Task: estimate the a photovoltaic cell's simulation (drift-diffusion, with HSE06's gap and AMSET on r²SCAN's bands) result for monoclinic BaSiP2 (space group C2/c) (light: sun, lifetime: 1, gap: HSE06, bands: semilocal).
Answer: power conversion efficiency (PCE) under sunlight 6.1 %, open-circuit photovoltage under sunlight 0.67 V, Isc per watt of incident sunlight 131 mA/W and fill factor under solar illumination 70 %

Q: What does a photovoltaic cell's simulation (drift-diffusion, with G0W0's gap and AMSET on r²SCAN's bands) give for rhombohedral Ca6Ga2As2Se5 (space group R-3m) (light: sun, lifetime: 1, gap: G0W0, bands: semilocal)?
A: The power conversion efficiency (PCE) under sunlight is 10.2 %, the open-circuit photovoltage under sunlight is 0.59 V, the Isc per watt of incident sunlight is 250 mA/W and the fill factor under solar illumination is 69 %.